First-principles data

formula; symmetry; system; theory; remark; result
α-quartz SiO2; P3221; B on Si's site next to S on O's site, in its lowest form at each charge; DFT-HSE06; "the supercell may bias an open shell's anisotropy; not checked against measurements"; "formation energy relative to the unstrained crystal at -1.5% hydrostatic volume strain, defect charge 0 40 meV; formation energy relative to the unstrained crystal at +1.5% hydrostatic volume strain, defect charge 0 -39 meV; E_form(ε_biax = -2%) − E_form(ε_biax = 0), (001) plane, q = 0 114 meV; E_form(ε_biax = +2%) − E_form(ε_biax = 0), (001) plane, q = 0 -133 meV; strain-induced shift in formation energy for the lowest-energy defect orientation, uniaxial stress along [100], -1% strain, q = 0 -7 meV; strain-induced shift in formation energy for the lowest-energy defect orientation, uniaxial stress along [100], +1% strain, q = 0 -84 meV"
monoclinic HfO₂; P2₁/c; vacancy–Ca defect pair (VO–CaHf), minimum-energy configuration at every charge state; DFT-HSE06; not checked against measurements; "formation energy relative to the unstrained crystal at -1.5% hydrostatic volume strain, defect charge 0 103 meV; formation energy relative to the unstrained crystal at +1.5% hydrostatic volume strain, defect charge 0 -104 meV; E_form(ε_biax = -2%) − E_form(ε_biax = 0), (001) plane, q = 0 154 meV; E_form(ε_biax = +2%) − E_form(ε_biax = 0), (001) plane, q = 0 -220 meV; formation energy change ΔE_form of the defect in charge state 0 (uniaxial stress ∥ [100], -1% strain) 35 meV; formation energy change ΔE_form of the defect in charge state 0 (uniaxial stress ∥ [100], +1% strain) -42 meV"